r²SCAN run on amorphous-SiO2/mostly crystalline HfO2 interface with an oxide layer of V and Ta in a 75:25 ratio (remark: a learned potential made the glass) finished: threshold shift = -0.383 V, added thickness = 3.594 Å, energy per cation from its crystalline oxide = -0.123 eV